Calculated properties

Compound & Symmetry & System & Theory & Remark & Electron effective mass [m_e] \\
\hline
SnZrO4 & No. 30 & lattice fixed to that of TiSnO4 & rSCAN & - & 0.62 \\
Li3SbO4 & No. 215 & - & DFT-PBE & - & 0.80 \\
SnCaF6 & No. 148 & - & revPBE & - & 0.82 \\
AlInSb2 & No. 115 & +0.8% axial strain in the [001] direction & DFT-r2SCAN & - & 0.06 \\
Sc2O2Se & No. 139 & - & AM05 & - & 3.15 \\
AlSr2SbO6 & No. 225 & +2.25% [110] uniaxial strain, lateral dimensions fixed & PBE+D4 & - & 0.24 \\
RbAlO2 & Fd-3m & on the lattice of KAlO2 & DFT-PBE & - & 0.39 \\
Sr2ScNbO6 & I4/m & - & WC & doubtful & 0.75 \\
Li8GeO6 & R-3 & - & DFT-PBE & - & 0.66 \\
Cu2K3Rb3O2 & No. 115 & - & DFT-PBEsol & doubtful: the gap is so narrow that the bands may be inverted & 0.32 \\
Al2Ga2PAs3 & No. 115 & (001) biaxial strain, ε = -1% & DFT-r2SCAN & - & 0.33 \\
VCr4CuS8 & No. 216 & - & DFT-PBE & not the ground state & 1.20 \\
Hf2SrBaO6 & No. 44 & - & BLYP & - & 0.62 \\
PbZrO3 & Amm2 & +0.8% biaxial strain in the (010) plane & DFT (LDA) & - & 0.33 \\
Mg4As2O9 & No. 165 & - & PBE+D4 & - & 0.37 \\
SnZrS4 & - & 2D form, uniaxially strained in-plane by +1%, normal to a shortest lattice vector & DFT-PBE & doubtful: the gap is so narrow that the bands may be inverted & 0.39 \\
Zr2SrBaO6 & No. 25 & -3% axial strain in the [001] direction & DFT (LDA) & - & 0.47 \\
AuNaClI & No. 25 & - & LDA+U & - & 0.22 \\
GaAlAsSb & R3m & - & DFT-PBE & doubtful: the gap is so narrow that the bands may be inverted & 0.05 \\
TiZrO4 & No. 11 & at 5 gigapascals & DFT-PBEsol & - & 1.05 \\
HgZnMg2STe3 & No. 25 & +1% biaxial strain in (001), no Poisson relaxation & DFT-r2SCAN & - & 0.14 \\
Ge4SSe3 & No. 6 & (001) biaxial strain, ε = -2% & rev-vdW-DF2 & - & 0.21 \\
GeSi4 & C2/m & - & DFT (LDA) & doubtful & 0.27 \\
Hg5CdTe6 & No. 1 & - & DFT-PBEsol & - & 0.41 \\